Computed values

We ran r2SCAN on a regular Si atom (as a self-trapping site) near the interface of HfO2/SiO2 on Si(001) (model 2) (interface 3, second contact of SiO2 with HfO2, 1.6 Å into a-SiO2, site coordinated by 4 O) (remark: one site in one model; shallow levels aren't counted) and found that its thermodynamically stable charge state across the entire band gap of Si is 0.00 e.
We ran HISS on an O-vacancy defect near the SiO2/Si(001) interface, structure 3 (at a depth of 1.8 Å in amorphous SiO2 from interface 1) (remark: one site in one model; shallow levels aren't counted) and found that its thermodynamically stable charge state across the entire band gap of Si is 0.00 e.